{"formula": "α-Li₂O (111) surface", "case": "21.4-Å-thick slab", "xc": "PBEsol", "ionization energy [eV]": 3.99}
{"formula": "Sn3SeTe2", "sg": "P-3m1", "case": "(11-20) surface, 4.5 Å film", "xc": "PBE", "ionization energy [eV]": 4.70}
{"formula": "PbSn₃O₄", "case": "freestanding sheet", "xc": "revPBE+D3", "remark": "doubtful", "ionization energy [eV]": 4.33}
{"formula": "wurtzite Si₀.₅Ge₀.₅ (101̄0) surface", "case": "H-terminated 13.5 Å slab", "xc": "HSE06@PBE", "ionization energy [eV]": 4.64}
{"formula": "anatase HfO2", "sg": "I41/amd", "case": "(100) surface, 8.0 Å film", "xc": "PW91", "ionization energy [eV]": 6.71}
{"formula": "BN", "sg": "#187", "case": "freestanding sheet, layer number N = 1", "xc": "rev-vdW-DF2", "ionization energy [eV]": 5.98}
{"formula": "YSc2In3N6", "sg": "C2/m", "case": "(100) surface, 20.9 Å film", "xc": "r²SCAN", "ionization energy [eV]": 4.42}
{"formula": "2H-SnS₂", "case": "freestanding sheet, 4 layers thick", "xc": "LDA", "ionization energy [eV]": 6.70, "experiment": "SnS2 (P-3m1): ionisation energy 6.44 eV (single crystal, 300 K, slight surface contamination, possible band bending, XPS)"}
{"formula": "BiSb₃Se₂Te₄ (010) surface", "sg": "#8", "case": "6.3-Å-thick slab", "xc": "PBE", "ionization energy [eV]": 4.87}
{"formula": "Pb2SO", "case": "sheet", "xc": "SCAN", "ionization energy [eV]": 4.44}
{"formula": "GeS2", "sg": "P42/nmc", "case": "sheet, 1 layer", "xc": "PBE+D3(BJ)", "ionization energy [eV]": 5.61}
{"formula": "ordered Ba₀.₇₅Ca₀.₂₅BiS₂F", "case": "freestanding sheet", "xc": "HSE06@PBE", "remark": "doubtful", "ionization energy [eV]": 5.32}